Crystal & Space group & Theory & Calculated energy band gap [eV] \\
\hline
TiTeO4 & C2/c & r2SCAN+D4 & 1.82 \\